Calculated properties

1. Cu3AlGa2Te6 in P31m: PBEsol longitudinal speed of sound in a polycrystal 3.676 km/s, transverse speed of sound in a polycrystal 1.759 km/s, elastic Debye temperature 196.4 K
2. Pt4Fe in R-3m: MACE-MPA-0 (machine-learned potential) volume 15.1 Å³/atom
3. ordered Sn1.25Ge0.75Te in Cm: SCAN+rVV10 volume 32.3 Å³/atom
4. Mo6BaTe6 in P-6, neutral point defect Te(Mo) (site 1 of 2), 26-atom supercell: r2SCAN+D3(BJ) computed gap between filled and empty levels 0.151 eV
5. MoTa3 in P4/nmm: HSE12s density of states within about 0.2 eV of the Fermi level 0.980 states/eV per atom
6. HgAg2SiOTe3 in Cm: HSE06 computed band gap 1.06 eV
7. InGeTe3 in P-31m: HSE06+D3(BJ) mean electron mass 0.31 m_e
8. IrMgSrGe2 in I-4m2, neutral point defect Ge(i), 25-atom supercell: optB88-vdW density of states within about 0.4 eV of the Fermi level 0.456 states/eV per atom
9. Al3Sc2Ge2 in C2/m: SevenNet-0 (machine-learned potential) volume 18.1 Å³/atom
10. Ni2HfSi2 in P4/nmm, (100)-oriented surface, t_film = 5.5 Å: HSE06 density of states within about 0.2 eV of the Fermi level 0.420 states/eV per atom
11. GaIn5P3As3 in Pm, point defect Mg(In) (site 2 of 5), 1-in-10 replacement: BLYP (remark: doubtful) net spin moment of the cell 0.300 μB, largest spin moment on one atom 0.031 μB
12. Bi2ZnBa2 in Ibam: PBEsol energy of formation -0.78 eV/atom
13. LaCa in P4/nmm: mBEEF (remark: doubtful) mean Fermi velocity 3.036 10⁵ m/s
14. Nb3In in P4/mmm, (110) surface, 9.6 Å film: optB86b-vdW (remark: doubtful: it includes the strain energy of another functional's geometry) surface energy 2.03 J/m2
15. α-cobalt in P6_3/mmc, sodium substitutional, 1 of 36 replaced: PBEsol lattice constant a 2.469 Å, lattice constant c 3.998 Å, mean distance from the doped site to its 12 nearest neighbours 2.536 Å, change in volume per atom 1.611 %
16. NbAuAl in P-6m2, (11-20) surface, 6.6 Å film: PBEsol (remark: doubtful: the smearing may have much effect on the result) work function 4.69 eV